DFT results

## ThAuNaTe3 (#63)
r2SCAN+rVV10 results
atomic volume: 30.7 Å³/atom

## Ti3O3N2 (Cmcm)
r²SCAN results
electron effective mass along a: 0.50 m₀
electron effective mass along the c axis: 2.8 m₀
electron mass parallel to the b-axis: 3.7 m₀

## CuGdO3 (#62)
HSE06 results
calculated VBM–CBM gap: 1.54 eV

## RhMnP (#62)
r²SCAN results
net spin moment: 1.11 μB per atom
expt.: RhMnP (Fe2P type, P-62m): saturation moment per atom 1 μB

## CoCs3O3 (#63)
HSE06 results
calculated smallest direct gap: 3.53 eV

## GaCo2Ti2 (#127)
r²SCAN results
optical absorption per unit volume of a small spherical particle in water between 400 and 700 nm: 10 μm²/μm³
optical absorption per unit volume of a small spherical particle in water between 700 and 1350 nm: 4.2 μm²/μm³

## C12H14O4S3 (#2)
r2SCAN+rVV10 results
E_form: -0.24 eV per atom

## Ni2TlS2 (#139)
r²SCAN results
antiferromagnetic ordering temperature: 379 K
magnetic ordering temperature in the mean-field approximation: 1010 K
Weiss temperature: 977 K
spin-wave bandwidth: 894 meV

## C11H12N2O (#4)
r2SCAN+rVV10 results
mean atoms-in-molecules (AIM) basin volume for C: 9.9 Å^3
mean atoms-in-molecules (AIM) basin volume for H: 6.2 Å^3
mean atoms-in-molecules (AIM) basin volume for O: 16.8 Å^3
mean atoms-in-molecules (AIM) basin volume for N: 13.2 Å^3

## Ag2VO2(PO4) (C2/m)
GW (G0W0 from r2SCAN) results
calculated VBM–CBM gap: 3.68 eV

## AlAuMg (#189)
r²SCAN results
mean atoms-in-molecules (AIM) basin volume for Mg: 6.3 Å^3
mean atoms-in-molecules (AIM) basin volume for Au: 37.9 Å^3
mean atoms-in-molecules (AIM) basin volume for Al: 9.8 Å^3

## Ni2V3W(PO4)6 (P1)
r2SCAN+U results
C11: 213 GPa
C12: 104 GPa
C13: 111 GPa
C22: 225 GPa
C23: 117 GPa
C33: 226 GPa